{"compound": "Mg₄SnSiO₈", "space_group": "F4̄3m", "system": "neutral tin on the magnesium site (SnMg), 28-atom supercell, referenced to the pure elements", "method": "AM05", "remark": "doubtful: it includes the strain energy of another functional's geometry", "formation energy [eV]": 5.0}
{"compound": "BiSbSeTe2", "space_group": "P-1", "system": "neutral Sb vacancy, 30-atom cell, from the pure elements", "method": "r²SCAN+D3(BJ)", "formation energy [eV]": 2.3}
{"compound": "GeSb₂SeTe₃", "system": "atomically thin sheet", "method": "revTPSS", "remark": "doubtful", "ionization potential [eV]": 5.0}
{"compound": "NiAs-type PtBi", "method": "r²SCAN", "mean Fermi velocity [10⁵ m/s]": 9.287}
{"compound": "In₂GaAs₂Sb", "space_group": "Imm2", "method": "HSE06+D3(BJ)", "theoretical band gap [eV]": 0.5}
{"compound": "rocksalt AlAs", "space_group": "Fm3̄m", "system": "mercury-on-aluminum substitution (HgAl), sublattice concentration 1/16", "method": "GGA-PBEsol", "density of states within about 0.4 eV of the Fermi level [states/eV per atom]": 0.400}
{"compound": "MgZnO₂", "space_group": "R3̄m", "system": "chlorine-on-oxygen substitution (ClO), sublattice concentration 1/14", "method": "SevenNet-l3i5 (machine-learned potential)", "substitution energy [eV]": 4.0}
{"compound": "YInGa₂Al₂N₆", "space_group": "Cm", "method": "GGA-PBEsol", "mean distance from In to its 4 nearest neighbours [Å]": 2.105, "mean distance from Y to its 4 nearest neighbours [Å]": 2.172}
{"compound": "SrSiO3", "space_group": "Pm-3m", "system": "Sb substituting for Si, 1 in 8", "method": "r²SCAN", "remark": "doubtful", "substitution energy [eV]": 5.6}
{"compound": "Ge₃Si₁₃", "space_group": "P1", "system": "aluminum-on-silicon substitution (AlSi) (site 4 of 13), sublattice concentration 1/26", "method": "PET-MAD-S 1.6 (machine-learned potential)", "substitution energy [eV]": 0.5}
{"compound": "zinc-blende GaAs", "space_group": "F-43m", "system": "neutral Ga-on-As antisite, 54-atom cell", "method": "LDA", "largest spin moment on one atom [μB]": 0.000}
{"compound": "In₂SeS", "space_group": "P3̄m1", "system": "atomically thin sheet, 3L", "method": "HSE06@PBE", "theoretical smallest direct gap [eV]": 1.611}